Calculated properties

Calculations on [Zr(C4H4O5)(H2O)5]2+ in water (distorted capped trigonal prismatic, singlet, ligand bound by 1 alcohol O and 1 carboxyl O, protonated at carboxyl O; ligand, in any protonation state: L-malate) with ωB97M-V/SMD//B3LYP-D4 with no outer waters yield a net atomic charge of zirconium from intrinsic atomic orbitals of 1.84 e, an intrinsic atomic orbital charge on the L-malate ligand of -0.94 e, an average net charge per water ligand from IAO population analysis of 0.22 e and a net atomic charge of the most positive H from IAO population analysis of 0.453 e.